{"compound": "La11Mg9Pd4", "space_group": "Cmmm", "method": "DFT-r2SCAN", "electrons per atom (filled shells, La 5d)": 2.6, "band centre from the Fermi level (filled shells, La 5d) [eV]": -1.40, "electrons per atom (filled shells, La 4f)": 0.1, "band centre from the Fermi level (filled shells, La 4f) [eV]": -1.30, "electrons per atom (filled shells, Pd 4d)": 9.2, "band centre from the Fermi level (filled shells, Pd 4d) [eV]": -3.42}
{"compound": "Al2Pt3Ba", "space_group": "P6/mmm, no. 191", "method": "DFT-r2SCAN", "electrons per atom (filled shells, Ba 5p)": 5.9, "band centre from the Fermi level (filled shells, Ba 5p) [eV]": -13.46, "electrons per atom (filled shells, Pt 5d)": 9.1, "band centre from the Fermi level (filled shells, Pt 5d) [eV]": -3.75, "electrons per atom (filled shells, Al 3p)": 2.3, "band centre from the Fermi level (filled shells, Al 3p) [eV]": -3.97}
{"compound": "In2La", "space_group": "Imma, no. 74", "method": "DFT-r2SCAN", "electrons per atom (filled shells, In 5p)": 2.0, "band centre from the Fermi level (filled shells, In 5p) [eV]": -2.45}
{"compound": "NpMgTlBr6", "space_group": "P-31c, no. 163", "method": "r2SCAN+U", "electrons per atom (filled shells, Tl 6s)": 2.0, "band centre from the valence band top (filled shells, Tl 6s) [eV]": -4.13, "electrons per atom (filled shells, Tl 6p)": 0.7, "electrons per atom (filled shells, Np 6d)": 1.7, "electrons per atom (filled shells, Np 5f)": 4.2, "band centre from the valence band top (filled shells, Np 5f) [eV]": -0.32}
{"compound": "Ni5La2Si3", "space_group": "Ibam, no. 72", "method": "DFT-r2SCAN", "electrons per atom (filled shells, La 5d)": 2.4, "band centre from the Fermi level (filled shells, La 5d) [eV]": -2.83, "electrons per atom (filled shells, La 4f)": 0.2, "band centre from the Fermi level (filled shells, La 4f) [eV]": -1.96, "electrons per atom (filled shells, Ni 3d)": 8.9, "band centre from the Fermi level (filled shells, Ni 3d) [eV]": -2.03}
{"compound": "TcNbSi", "space_group": "P-62m, no. 189", "method": "DFT-r2SCAN", "electrons per atom (filled shells, Nb 4d)": 4.3, "band centre from the Fermi level (filled shells, Nb 4d) [eV]": -3.28, "electrons per atom (filled shells, Tc 4d)": 6.2, "band centre from the Fermi level (filled shells, Tc 4d) [eV]": -3.14, "electrons per atom (filled shells, Si 3p)": 2.8, "band centre from the Fermi level (filled shells, Si 3p) [eV]": -4.44}
{"compound": "AgCeAs2", "space_group": "P4/nmm, no. 129", "method": "DFT-r2SCAN", "electrons per atom (filled shells, Ce 5d)": 2.2, "electrons per atom (filled shells, Ce 4f)": 1.1, "band centre from the Fermi level (filled shells, Ce 4f) [eV]": -0.42, "electrons per atom (filled shells, Ag 4d)": 9.8, "band centre from the Fermi level (filled shells, Ag 4d) [eV]": -4.85, "electrons per atom (filled shells, As 4s)": 1.6}
{"compound": "C12H8Cl2N2O5", "space_group": "P-1, no. 2", "method": "r2SCAN+rVV10", "electrons per atom (filled shells, N 2p)": 2.7, "band centre from the valence band top (filled shells, N 2p) [eV]": -6.09, "electrons per atom (filled shells, Cl 3p)": 5.0, "band centre from the valence band top (filled shells, Cl 3p) [eV]": -3.46}
{"compound": "Al3CuRh2Hf3", "space_group": "P-62m, no. 189", "method": "DFT-r2SCAN", "electrons per atom (filled shells, Hf 5d)": 3.0, "band centre from the Fermi level (filled shells, Hf 5d) [eV]": -2.74, "electrons per atom (filled shells, Rh 4d)": 8.3, "band centre from the Fermi level (filled shells, Rh 4d) [eV]": -3.20, "electrons per atom (filled shells, Cu 3d)": 9.7, "band centre from the Fermi level (filled shells, Cu 3d) [eV]": -4.15}
{"compound": "RhNiSr2", "space_group": "R3m, no. 160", "method": "r2SCAN+rVV10", "electrons per atom (filled shells, Ni 3d)": 8.9, "band centre from the Fermi level (filled shells, Ni 3d) [eV]": -1.50, "electrons per atom (filled shells, Rh 4d)": 8.8, "band centre from the Fermi level (filled shells, Rh 4d) [eV]": -2.07}
{"compound": "Zr5Ga2C3", "space_group": "R-3m", "method": "DFT-r2SCAN", "electrons per atom (filled shells, Zr 4d)": 2.8, "electrons per atom (filled shells, Ga 4s)": 1.3, "band centre from the Fermi level (filled shells, Ga 4s) [eV]": -5.63, "electrons per atom (filled shells, Ga 4p)": 2.2, "band centre from the Fermi level (filled shells, Ga 4p) [eV]": -1.74, "electrons per atom (filled shells, C 2p)": 3.3}
{"compound": "CsRb2NpF8", "space_group": "I-4m2", "method": "r2SCAN+U", "electrons per atom (filled shells, Np 5f)": 3.3, "band centre from the valence band top (filled shells, Np 5f) [eV]": -1.33, "electrons per atom (filled shells, F 2p)": 5.5, "band centre from the valence band top (filled shells, F 2p) [eV]": -2.22}
{"compound": "Zr6O", "space_group": "P-31m, no. 162", "method": "DFT-r2SCAN", "electrons per atom (filled shells, Zr 4d)": 3.0, "band centre from the Fermi level (filled shells, Zr 4d) [eV]": -1.45, "electrons per atom (filled shells, O 2p)": 4.8, "band centre from the Fermi level (filled shells, O 2p) [eV]": -6.94}
{"compound": "MnNiTe3", "space_group": "R-3, no. 148", "method": "DFT-r2SCAN", "electrons per atom (filled shells, Ni 3d)": 8.8, "band centre from the Fermi level (filled shells, Ni 3d) [eV]": -2.34, "electrons per atom (filled shells, Mn 3d)": 5.5, "band centre from the Fermi level (filled shells, Mn 3d) [eV]": -3.46, "electrons per atom (filled shells, Te 5s)": 1.9, "band centre from the Fermi level (filled shells, Te 5s) [eV]": -11.63}
{"compound": "Mg4AuSn", "space_group": "Pnma", "method": "DFT-r2SCAN", "electrons per atom (filled shells, Au 5d)": 9.8, "band centre from the Fermi level (filled shells, Au 5d) [eV]": -5.29, "electrons per atom (filled shells, Sn 5s)": 1.8, "band centre from the Fermi level (filled shells, Sn 5s) [eV]": -7.42, "electrons per atom (filled shells, Sn 5p)": 4.0, "band centre from the Fermi level (filled shells, Sn 5p) [eV]": -2.63}
{"compound": "Ru3La2Si5", "space_group": "P4/mnc, no. 128", "method": "DFT-r2SCAN", "electrons per atom (filled shells, La 5d)": 2.4, "band centre from the Fermi level (filled shells, La 5d) [eV]": -2.76, "electrons per atom (filled shells, La 4f)": 0.2, "band centre from the Fermi level (filled shells, La 4f) [eV]": -1.88, "electrons per atom (filled shells, Ru 4d)": 7.5, "band centre from the Fermi level (filled shells, Ru 4d) [eV]": -2.69}
{"compound": "Cd(NH3)2I2", "space_group": "C2/m", "method": "r2SCAN+rVV10", "electrons per atom (filled shells, Cd 4d)": 10, "band centre from the valence band top (filled shells, Cd 4d) [eV]": -7.31, "electrons per atom (filled shells, N 2p)": 4.4, "band centre from the valence band top (filled shells, N 2p) [eV]": -5.82, "electrons per atom (filled shells, H 1s)": 0.5, "band centre from the valence band top (filled shells, H 1s) [eV]": -6.99}
{"compound": "Ru2SrGeN", "space_group": "Cmcm, no. 63", "method": "DFT-r2SCAN", "electrons per atom (filled shells, N 2p)": 4.0, "band centre from the Fermi level (filled shells, N 2p) [eV]": -5.29}
{"compound": "LuLa2Si2", "space_group": "P4/mbm, no. 127", "method": "DFT-r2SCAN", "electrons per atom (filled shells, Lu 4f)": 14, "band centre from the Fermi level (filled shells, Lu 4f) [eV]": -5.55, "electrons per atom (filled shells, Si 3p)": 3.0, "band centre from the Fermi level (filled shells, Si 3p) [eV]": -2.24}
{"compound": "Nb6WIn", "space_group": "Pm-3", "method": "DFT-r2SCAN", "electrons per atom (filled shells, Nb 4d)": 4.3, "band centre from the Fermi level (filled shells, Nb 4d) [eV]": -1.83, "electrons per atom (filled shells, W 5d)": 4.8, "band centre from the Fermi level (filled shells, W 5d) [eV]": -1.93, "electrons per atom (filled shells, In 5s)": 1.0, "band centre from the Fermi level (filled shells, In 5s) [eV]": -6.58}
{"compound": "Zr3Ni6Zn2", "space_group": "Im-3m", "method": "DFT-r2SCAN", "electrons per atom (filled shells, Zr 4d)": 3.2, "band centre from the Fermi level (filled shells, Zr 4d) [eV]": -2.37, "electrons per atom (filled shells, Ni 3d)": 8.9, "band centre from the Fermi level (filled shells, Ni 3d) [eV]": -2.24, "electrons per atom (filled shells, Zn 3d)": 9.9, "band centre from the Fermi level (filled shells, Zn 3d) [eV]": -7.43}
{"compound": "C6H6AsBrO3", "space_group": "P21/c, no. 14", "method": "r2SCAN+rVV10", "electrons per atom (filled shells, C 2p)": 2.8, "band centre from the valence band top (filled shells, C 2p) [eV]": -4.23, "electrons per atom (filled shells, H 1s)": 0.6, "band centre from the valence band top (filled shells, H 1s) [eV]": -5.71, "electrons per atom (filled shells, As 4s)": 0.7, "band centre from the valence band top (filled shells, As 4s) [eV]": -9.87}
{"compound": "RuAcSiH", "space_group": "P4/nmm, no. 129", "method": "DFT-r2SCAN", "electrons per atom (filled shells, Ac 6d)": 1.9, "band centre from the Fermi level (filled shells, Ac 6d) [eV]": -3.21, "electrons per atom (filled shells, Ac 5f)": 0.4, "band centre from the Fermi level (filled shells, Ac 5f) [eV]": -2.85, "electrons per atom (filled shells, Ru 4d)": 7.5, "band centre from the Fermi level (filled shells, Ru 4d) [eV]": -2.45}
{"compound": "C10H16I2N4S2Zn", "space_group": "P-1, no. 2", "method": "r2SCAN+rVV10", "electrons per atom (filled shells, N 2p)": 3.4, "band centre from the valence band top (filled shells, N 2p) [eV]": -5.42, "electrons per atom (filled shells, H 1s)": 0.7, "band centre from the valence band top (filled shells, H 1s) [eV]": -6.00, "electrons per atom (filled shells, Zn 3d)": 10, "band centre from the valence band top (filled shells, Zn 3d) [eV]": -5.53}
{"compound": "AgAuTe2S2", "space_group": "P2/c", "method": "r2SCAN+rVV10", "electrons per atom (filled shells, Te 5p)": 4.1, "band centre from the Fermi level (filled shells, Te 5p) [eV]": -3.36, "electrons per atom (filled shells, S 3p)": 4.5, "band centre from the Fermi level (filled shells, S 3p) [eV]": -3.89}
{"compound": "Ca2Au3Al4Si", "space_group": "P-4m2", "method": "DFT-r2SCAN", "electrons per atom (filled shells, Au 5d)": 9.6, "band centre from the Fermi level (filled shells, Au 5d) [eV]": -5.63, "electrons per atom (filled shells, Al 3p)": 2.5, "band centre from the Fermi level (filled shells, Al 3p) [eV]": -3.37, "electrons per atom (filled shells, Si 3p)": 3.1, "band centre from the Fermi level (filled shells, Si 3p) [eV]": -3.73}
{"compound": "Ti2LaBa2O7", "space_group": "I4/mmm, no. 139", "method": "r2SCAN+U", "electrons per atom (filled shells, Ti 3d)": 2.0, "band centre from the Fermi level (filled shells, Ti 3d) [eV]": -5.18, "electrons per atom (filled shells, O 2p)": 5.0, "band centre from the Fermi level (filled shells, O 2p) [eV]": -5.16}
{"compound": "Sn13Rh4Sm3", "space_group": "Pm-3n, no. 223", "method": "DFT-r2SCAN", "electrons per atom (filled shells, Sn 5p)": 2.5, "band centre from the Fermi level (filled shells, Sn 5p) [eV]": -3.30}
{"compound": "ScCoAc2O6", "space_group": "C2/m, no. 12", "method": "r2SCAN+U", "electrons per atom (filled shells, Co 3d)": 7.1, "band centre from the valence band top (filled shells, Co 3d) [eV]": -1.86, "electrons per atom (filled shells, Sc 3d)": 1.2, "band centre from the valence band top (filled shells, Sc 3d) [eV]": -2.80, "electrons per atom (filled shells, Ac 6d)": 1.0, "band centre from the valence band top (filled shells, Ac 6d) [eV]": -2.61}
{"compound": "FeCeLi2H8", "space_group": "P2/m, no. 10", "method": "DFT-r2SCAN", "electrons per atom (filled shells, Ce 5d)": 1.9, "band centre from the Fermi level (filled shells, Ce 5d) [eV]": -3.61, "electrons per atom (filled shells, Ce 4f)": 1.2, "band centre from the Fermi level (filled shells, Ce 4f) [eV]": -0.40, "electrons per atom (filled shells, Fe 3d)": 6.9, "band centre from the Fermi level (filled shells, Fe 3d) [eV]": -2.31}
{"compound": "NiTlCl3", "space_group": "P63/mmc, no. 194", "method": "r2SCAN+U", "electrons per atom (filled shells, Tl 6s)": 2.0, "band centre from the valence band top (filled shells, Tl 6s) [eV]": -2.87, "electrons per atom (filled shells, Tl 6p)": 0.7, "electrons per atom (filled shells, Ni 3d)": 8.3, "band centre from the valence band top (filled shells, Ni 3d) [eV]": -2.95, "electrons per atom (filled shells, Cl 3p)": 5.5}
{"compound": "NbGeSb", "space_group": "P4/nmm, no. 129", "method": "DFT-r2SCAN", "electrons per atom (filled shells, Nb 4d)": 4.5, "band centre from the Fermi level (filled shells, Nb 4d) [eV]": -2.69, "electrons per atom (filled shells, Ge 4s)": 1.3, "band centre from the Fermi level (filled shells, Ge 4s) [eV]": -9.36, "electrons per atom (filled shells, Ge 4p)": 2.7, "band centre from the Fermi level (filled shells, Ge 4p) [eV]": -4.13}